Simulation summary

Q: What does PBE+D3(BJ) give for monoclinic NbSeSBr2 in Cm, No. 8?
A: The hole effective mass mh* harmonically averaged over directions is 1.664 m0, the Voigt–Reuss–Hill shear modulus is 15.48 GPa, the Young's modulus (Voigt–Reuss–Hill average) is 38.79 GPa, the highest phonon frequency at q = 0 for the cell used in the calculation is 464.6 cm-1, the enthalpy of mixing ΔH_mix from the C2/m end members NbSe2Br2 and NbS2Br2 is 4.716 meV/atom and the Poisson's ratio (Hill) is 0.253.

Task: estimate the GGA-PBE result for Pb on the Y site in trigonal ScYAlN3 in P3m1, No. 156 (1 in 4) (remark: doubtful: the moment doesn't fit the electron count, so bands are partly filled on this k-mesh).
Answer: cell spin magnetic moment 0.567 Bohr magnetons and largest local magnetic moment (spin contribution) 0.101 Bohr magnetons

Task: estimate the PBE+D3 result for a two-dimensional structure of Al3BN4 (remark: doubtful: the cell and its end members may not have kept one structure).
Answer: E_mix (reference: BN and AlN sheets of the same type) 192.4 meV/atom

Q: What does r²SCAN give for a neutral Sn-on-Ge antisite in SnSiGe2 in P-4m2 (32-atom cell)?
A: The calculated largest Eg near the Fermi energy is 0.211 eV and the calculated ε(lowest unoccupied) − ε(highest occupied) is 0.211 eV.

Q: What does GGA-PBEsol give for a (110) slab of orthorhombic Fe2CoNi in Pmmm, No. 47 (4.1 Å film) (remark: doubtful: it includes the strain energy of another functional's geometry)?
A: The γ_surf is 2.67 J m⁻².

Task: estimate the GGA-PBEsol result for a (111) slab of cubic Al3Zn in Pm-3m, No. 221 (9.3 Å film).
Answer: electron work function 3.94 eV

Task: estimate the GGA-PBEsol result for a thin film exposing the (11-20) face of PtNiAl3 (about 8 Å thick, with Ru for the outermost Al).
Answer: near-Fermi-level density of states (DOS, window half-width ≈ 0.2 eV) 0.801 states/eV per atom and largest local magnetic moment (spin contribution) 0.002 Bohr magnetons

Q: What does PET-OMat-S+D3(BJ) (machine-learned potential) give for trigonal HfZr3S8 in P-3m1, No. 164?
A: The atomic volume is 21.7 Å³ per atom.

Task: estimate the B3LYP result for Mo on the Sb site in tetragonal BSbO4 in I41/amd, No. 141 (12.5% Mo) (remark: doubtful).
Answer: calculated largest Eg near the Fermi energy 2.153 eV

Task: estimate the PBE+D3(BJ) result for a (110) slab of zincblende CdSe in F-43m, No. 216 (6.4 Å film).
Answer: IP 5.56 eV
As measured, CdSe (wurtzite, P63mc) has an ionisation energy of 6.62 eV ((110) face, photothreshold).

Q: What does GGA-PBE give for InAl2GaP4 in Cm (remark: doubtful)?
A: The total (electronic + ionic) dielectric constant is 11.8.

Q: What does GGA-PBE give for the (010) surface of Ge2SiN4 in P21/m (6.1 Å film)?
A: The conduction band minimum below the vacuum level is 4.81 eV.

Q: What does LDA give for cubic Ti4CN3 in Pm-3m, No. 221?
A: The atomic volume is 9.2 Å³ per atom.

Task: estimate the r²SCAN result for trigonal Sn2Si6C7Ge in P3m1, No. 156.
Answer: near-Fermi-level density of states (DOS, window half-width ≈ 0.4 eV) 0.094 states/eV per atom

Task: estimate the PBE+D3(BJ) result for a two-dimensional structure of monoclinic HfZr2S6 in C2/m, No. 12 (2 layers).
Answer: conduction band minimum below the vacuum level 5.33 eV

Q: What does PET-OMat-S (machine-learned potential) give for a neutral Sn vacancy (site 2 of 2) in tetragonal PbSn4Te5 in I4/mmm, No. 139 (30-atom cell, from the pure elements)?
A: The ΔEf is 0.87 eV.

Task: estimate the rev-vdW-DF2 result for Nb on the Zr site in C15 ZrZn2 (1 in 8) (remark: doubtful: it includes the strain energy of another functional's geometry).
Answer: ΔE_sub 0.51 eV

Task: estimate the GGA-PBE result for chalcopyrite CuGaSe2 in I-42d.
Answer: calculated largest Eg near the Fermi energy 0.218 eV and calculated ε(lowest unoccupied) − ε(highest occupied) 0.218 eV
Measurements on it find a band gap of 1.68 eV (chalcopyrite, 300 K).

Q: What does GGA-PBEsol give for the (11-20) surface of CuPt-ordered InAlP2 in R3m (8.0 Å film)?
A: The γ_surf is 0.78 J m⁻².

Task: estimate the LAK result for orthorhombic CoNi2PdSi8 in Pmm2, No. 25 (remark: doubtful: it includes the strain energy of another functional's geometry).
Answer: heat of formation -0.13 eV/atom

Q: What does GGA-PBE give for the (100) surface of Ag3Sn in Pmmn (4.8 Å film)?
A: The near-Fermi-level density of states (DOS, window half-width ≈ 0.2 eV) is 0.467 states/eV per atom.

Task: estimate the GGA-PBE result for I on the Te site in pyrite-type MgTe2 in Pa-3, No. 205 (1 in 16).
Answer: unit cell dimension a 7.124 angstrom, average nearest-neighbor distance at the 4-coordinate dopant site 3.063 angstrom and ΔV_atom/V_atom 0.793 %

Q: What does PBE+D3(BJ) give for As on the Se site (site 2 of 3) in monoclinic Mo3ReS5Se3 in Pm, No. 6 (1 in 6) (remark: doubtful)?
A: The near-Fermi-level density of states (DOS, window half-width ≈ 0.4 eV) is 0.188 states/eV per atom.

Task: estimate the GGA-PBE result for a neutral Sr vacancy in hexagonal SrGa2 in P6/mmm, No. 191 (24-atom cell).
Answer: near-Fermi-level density of states (DOS, window half-width ≈ 0.4 eV) 0.497 states/eV per atom